Calculated properties

Calculations on trigonal TiZrHfO₆ (space group #156) with r2SCAN+D3(BJ) yield a ρ_calc of 5.769 g/cc, a mean nearest-neighbor separation of 2.062 Å, a unit-cell parameter a of 3.166 Å, a cell parameter along the c axis of 13.71 Å and a mean O-site bond distance (CN = 3) of 2.062 Å.

Calculations on Cd3Zn3S2Se4 (space group P3m1) with r2SCAN+rVV10 yield a theoretical VBM–CBM gap of 1.2 eV.

With DSH, we obtain for tetragonal CdNaCsS₂ (space group #119) a theoretical minimum direct band gap of 3.485 eV.

Calculations on orthorhombic CuAl (space group #65) with PBEsol yield a near-Fermi-level density of states (DOS, window half-width ≈ 0.4 eV) of 0.289 states/eV per atom.